Calculated properties

We ran GGA-PBEsol on the band of the rock of CH3 bonded to Si (mixed with the antisymmetric Si-C stretch of CH3 bonded to Si; the 2nd highest in wavenumber of 3 such; 2 modes per cell) at the reacting site before the step O-SiMe3* + AlMe3 → O-AlMe2* + SiMe4 (earlier: SiMe3(NMe2) binds at O-H and loses NMe2 as HNMe2) on α-cristobalite SiO2(101) with 4.9 single silanols per nm² (1.6 nm² cell) (remark: not checked against measurements; rough, from few k-points) and found that its infrared intensity per cell, sum of the two in-plane polarizations is 86 km/mol.